Calculated properties

Formula	Space group	System	Functional	Remark	Strain perpendicular to the (11-20) plane [%]
w-BN	P63mc	+0.8% biaxial strain in the (11-20) plane	PBEsol	-	-0.162
wurtzite BP	-	-3.6% biaxial strain in the (11-20) plane	PBEsol	-	1.050
NaNCO	R3m	-2% biaxial strain in the (11-20) plane	r2SCAN	-	2.047
YGa2	P6/mmm	-1.5% biaxial strain in the (11-20) plane	PBEsol	-	0.827
α-GeTe	R3m	+1% biaxial strain in the (11-20) plane	PBEsol	-	-0.450
GaN	-	-1.6% biaxial strain in the (11-20) plane	PBEsol	doubtful	1.115
hexagonal Li3P	P63/mmc	+1% biaxial strain in the (11-20) plane	PBEsol	-	-0.261